First-principles data

We ran r2SCAN+rVV10 on NMe3 adsorbed on bare α-MoO3(010) (coverage 0.77 per nm², intact) (remark: the gap nearly closes, so it's sensitive to the cell and method) and found that its shortest non-bonded adsorbate N to surface O distance is 2.80 Å and its largest C-N bond length change, adsorbed minus free molecule is -0.014 Å.